Simulation summary

Compound & Symmetry & Theory & Result \\
\hline
NbHf$_{15}$Ge$_{16}$ & Cm, no. 8 & a learned potential, quasi-harmonic to first order, on a structure that the potential relaxed and DFT didn't & average linear thermal expansion coefficient at 300 K (machine-learning potential) 9.0 ppm/K; average linear CTE (300–1000 K, MLIP) 9.3 ppm/K; MLIP-predicted mode-averaged Gruneisen parameter at T = 300 K 1.74; thermal pressure coefficient at 300 K from a machine-learning potential 3.78 MPa/K \\
RhNi$_{2}$Si$_{6}$ & Immm, no. 71 & r2SCAN & calculated bandgap 0.00 eV \\